RPBE//r2SCAN+rVV10 run on silanol-terminated SiO₂(101) in the α-cristobalite structure, αOH = 4.9 OH/nm² (single silanols only), reaction O-As(OEt)2* + Sb(SiMe3)3 → O-As(OEt)(Sb(SiMe3)2)* + SiMe3(OEt) (ligand swap with a co-reactant; following O-H* + As(OEt)3 → O-As(OEt)2* + EtOH; the grafted As is bonded to one O of the surface), A = 1.63 nm² per surface cell (remark: not checked against measurements) finished: pre-reaction adsorption energy, negative when bound = 0.24 eV, energy change on going from the separated reactants to the separated products = -0.47 eV, energy of the separated products relative to the separated reactants, at the best site found = -0.25 eV, reaction energy ΔE, separated reactants → adsorbed products (before desorption) = -0.04 eV, product desorption energy = -0.43 eV
rev-vdW-DF2//r2SCAN+rVV10 run on Ge(111) surface with each topmost Ge atom bonded to one H atom, etch step (*Ge)SiH2(OH) + HF(g) → *GeH + SiH2F(OH)(g) (HF breaking the last Si-Ge back bond), simulation cell of 1.25 nm² (remark: not checked against measurements) finished: initial-state adsorption energy Ead (negative for binding) = -0.40 eV, ΣE(isolated products) − ΣE(isolated reactants) = -1.00 eV, energy of the adsorbed products relative to the separated reactants = -1.16 eV, desorption energy of the gas-phase product = 0.16 eV